DFT results

alpha-aluminum(III) oxide, N_O-Mg_Al pair, charge 0, spin 1, about C1 symmetry, nucleus: N with 3 Al at 1.91 to 2.25 Å and 1 Mg at 2.30 Å, part of the defect and with the most spin by r2SCAN on HSE06 geometries → ¹⁴N NQCC -6.03 MHz, net unpaired spin inside the atomic Voronoi polyhedron 1.534 electrons
sinoite (disilicon dinitride oxide), Sc_Si defect, charge 0, spin 1/2, about C1 symmetry, nucleus: N with 2 Si at 1.66 to 1.68 Å and 1 Sc at 1.99 Å, 3.04 Å from the atom with the most spin by r2SCAN on HSE06 geometries → ¹⁴N NQCC 1.19 MHz, net unpaired spin inside the atomic Voronoi polyhedron 0.060 electrons